DFT results

Crystal & System & Functional & Remark & BE(Zn 2p3/2) relative to E_vac of the surface prior to adsorption (single-line experimental calibration) [eV] \\
\hline
clean wurtzite ZnO(10-10) & surface Zn atom (bonded to 3 O, and to O of the adsorbate; level with the adsorbate-free surface's top heavy atom; one of 4 alike) beside the adsorbed product of the step Ti(OiPr)4 → Ti(OiPr)3* + OiPr*, coverage 0.75 per nm² & r2SCAN ΔSCF on r2SCAN+rVV10 geometries & its lab check passed, but had no case like this; its calibration, in a metal, may not carry over; the product may have lower forms & 1026.28 \\